DFT results

intermetallic Ca2PdIn (space group No. 160)
functional: r2SCAN+rVV10
interband ε2 at 0.5 eV: 31
interband ε2 at 0.75 eV: 66
interband ε2 at 1 eV: 33
interband ε2 at 1.25 eV: 18
interband ε2 at 1.5 eV: 11
interband ε2 at 2 eV: 7.7